Q: What does DFT-PBEsol give for a (0001) slab of CrSi2-type TaGe2 (11.2 Å thick)?
A: The work function is 4.40 eV.

Q: What does DFT-PBE give for a (110) slab of WGeSi (space group I4mm) (7.0 Å thick)?
A: The work function is 4.35 eV.

Q: What does DFT-r2SCAN give for a (101) slab of BaMn2P2 (space group I4/mmm) (7.2 Å thick) (remark: doubtful)?
A: The work function is 3.80 eV.

Q: What does DFT-PBEsol give for a (100) slab of ZrSiSe (space group P4/nmm) (3.6 Å thick)?
A: The work function is 4.65 eV.

Q: What does rev-vdW-DF2 give for a (111) slab of antifluorite Ir2P (16.1 Å thick)?
A: The work function is 5.31 eV.

Task: estimate the PBE+D3 result for a (001) slab of Au6Ag (space group C2/m) (19.1 Å thick).
Answer: work function 5.05 eV

Task: estimate the DFT-r2SCAN result for a (010) film of FeNiB2 (about 7 Å thick (on the ordered crystal's own axes), with Co for the outermost Fe) (remark: doubtful).
Answer: work function 4.87 eV

Task: estimate the DFT (LDA) result for a nanosheet of TiPtSTe3 (space group Pm) (1 layer thick) (remark: doubtful).
Answer: work function 4.68 eV

Task: estimate the DFT-PBE result for a (100) slab of WMoC2 (space group Imm2) (4.4 Å thick).
Answer: work function 4.37 eV

Q: What does DFT-r2SCAN give for the (110) surface of RuNi (space group P4/mmm) (7.3 Å film)?
A: The work function is 4.95 eV.

Task: estimate the DFT-PBEsol result for a (010)-oriented slab of NiSi (thickness of about 10 Å, with substitution of the outermost Ni by Pt).
Answer: work function 5.06 eV

Q: What does DFT-PBEsol give for a (10-10) slab of Zr2AlN MAX phase (11.2 Å thick)?
A: The work function is 3.87 eV.

Task: estimate the DFT (LDA) result for the (100) surface of La2Ni2In (space group P4/mbm) (11.3 Å film).
Answer: work function 2.90 eV

Q: What does DFT-r2SCAN give for a (10-10) slab of β-Sn3N4 (7.6 Å thick)?
A: The work function is 6.04 eV.

Q: What does DFT-PBEsol give for the (001) surface of rock-salt InN (space group Fm-3m) (11.6 Å film) (remark: doubtful)?
A: The work function is 4.32 eV.

Task: estimate the DFT-r2SCAN result for a (001) slab of MnS2 (space group Pa-3) (5.4 Å thick) (remark: doubtful).
Answer: work function 4.39 eV

Task: estimate the DFT-PBEsol result for a neutral indium vacancy (V_In) in a sheet of GeIn2Te4 (calculated in a cell of 28 atoms) (remark: doubtful).
Answer: work function 5.16 eV

Task: estimate the DFT (LDA) result for a (110) slab of ZrPtSi (space group F-43m) (6.4 Å thick).
Answer: work function 3.81 eV

Q: What does DFT-PBEsol give for a (11-20) film of HfSe (about 9 Å thick, with Te for the outermost Se)?
A: The work function is 3.70 eV.

Task: estimate the DFT-PBEsol result for a (11-20) slab of RhCo (space group P-6m2) (7.9 Å thick).
Answer: work function 4.53 eV

Task: estimate the DFT-PBEsol result for a (11-20) slab of AlCu (space group P-6m2) (5.5 Å thick).
Answer: work function 4.14 eV

Task: estimate the DFT-PBE result for a (11-20)-oriented slab of Bi (thickness of about 12 Å, with substitution of the outermost Bi by Sn).
Answer: work function 3.95 eV

Task: estimate the DFT-PBE result for a (001) slab of In2B (space group Pnnm) (3.8 Å thick).
Answer: work function 3.90 eV

Q: What does DFT-PBE give for a (110) slab of B2 FeRh (8.5 Å thick)?
A: The work function is 4.80 eV.

Task: estimate the DFT-r2SCAN result for a (010)-oriented slab of TiSi (thickness of about 8 Å, with substitution of the outermost Ti by Ta).
Answer: work function 3.91 eV

Q: What does DFT-PBE give for a (100) slab of NiCu2 (space group C2/m) (7.6 Å thick)?
A: The work function is 4.36 eV.

Task: estimate the DFT (LDA) result for a (010) slab of CoNiRu (space group Imm2) (8.8 Å thick).
Answer: work function 5.12 eV

Q: What does DFT-PBE give for the (100) surface of NbWO4 (space group P-421m) (4.9 Å film)?
A: The work function is 4.54 eV.

Task: estimate the DFT-r2SCAN result for the (11-20) surface of Ti2TaW3 (space group P3m1) (4.5 Å film).
Answer: work function 4.57 eV

Task: estimate the rSCAN result for a (110) slab of clinocervantite (SbO2) (7.9 Å thick).
Answer: work function 6.60 eV

Task: estimate the RPBE result for a (110)-oriented slab of HfZrZn (thickness of about 9 Å, with substitution of the outermost Zn by Ag).
Answer: work function 3.90 eV

Task: estimate the DFT-PBE result for a (010) slab of NaY2ScS4 (space group C2/m) (5.8 Å thick).
Answer: work function 2.68 eV